formula  space group  case  method  result
magnesium phosphide  P-3m1  (11-20) facet, film thickness 8.3 Å  DFT (r2SCAN)  electron affinity 3.11 eV
zinc metasilicate  C2/m  neutral zinc-on-silicon antisite, relative to the pure elements, supercell of 30 atoms  DFT (PBE)  energy of formation 7.38 eV